Formula & Space group & Case & Method & Remark & Result \\
\hline
Hf$_{5}$MoN$_{6}$ & #187 & neutral N vacancy defect (site 2 of 3), 48 atoms per supercell & r2SCAN meta-GGA & - & density of states within about 0.4 eV of the Fermi level 0.395 states/eV per atom \\
MnGaAl & #38 & Fe substituting for Mn, substitution level 1/12 & DFT (PBEsol) & - & density of states within about 0.4 eV of the Fermi level 0.536 states/eV per atom; spin polarisation near the Fermi level -3.10 %; net spin moment of the cell 14.1 μB; largest spin moment on one atom 1.530 μB \\
SrZn & #62 & neutral C in an interstitial position, 32 atoms per supercell & r2SCAN meta-GGA & - & density of states within about 0.4 eV of the Fermi level 0.747 states/eV per atom \\
IrPdGe$_{2}$ & #31 & neutral antisite Ge on the Pd sublattice, 32 atoms per supercell & r²SCAN+SOC & - & density of states within about 0.4 eV of the Fermi level 0.262 states/eV per atom \\
Fe$_{6}$Co$_{3}$Pt$_{2}$Ni & #99 & Cu substituting for Co (14-fold site), dopant: Cu, 16.7% & TM & - & density of states within about 0.4 eV of the Fermi level 0.766 states/eV per atom; spin polarisation near the Fermi level -56.96 %; net spin moment of the cell 44.97 μB; largest spin moment on one atom 2.956 μB \\
TiCo$_{3}$ & #139 & - & r2SCAN meta-GGA & doubtful & density of states within about 0.4 eV of the Fermi level 0.843 states/eV per atom; spin polarisation near the Fermi level -64.35 %; largest spin moment on one atom 1.579 μB \\
SrTiVO$_{5}$ & #15 & Ba substituting for Sr, substitution level 1/4 & DFT (PBEsol) & - & density of states within about 0.4 eV of the Fermi level 0.404 states/eV per atom; spin polarisation near the Fermi level 54.72 %; net spin moment of the cell 3.941 μB; largest spin moment on one atom 0.584 μB \\
Mg3VRh4 & R-3m & Cu substituting for Rh (next to 7 Mg, 6 Rh and 1 V), 1 in 16 & HSEsol & - & density of states within about 0.4 eV of the Fermi level 0.313 states/eV per atom \\
V3MnIr4 & Cmmm & Cu substituting for Ir (site 2 of 2), 1 in 16 & DFT (PBEsol) & doubtful & density of states within about 0.4 eV of the Fermi level 0.920 states/eV per atom; spin polarisation near the Fermi level 0.20 %; net spin moment of the cell 2.09 μB; largest spin moment on one atom 1.753 μB \\
orthorhombic tungsten ditelluride & - & - & MS-PBEl & - & density of states within about 0.4 eV of the Fermi level 0.245 states/eV per atom \\
A15 Nb3Pt & Pm-3n & Pb substituting for Nb, 1 in 24 & optB88-vdW & - & density of states within about 0.4 eV of the Fermi level 1.002 states/eV per atom \\
CaYPt$_{4}$In$_{2}$ & #187 & neutral antisite In on the Y sublattice, 32 atoms per supercell & r²SCAN+SOC & - & density of states within about 0.4 eV of the Fermi level 0.424 states/eV per atom \\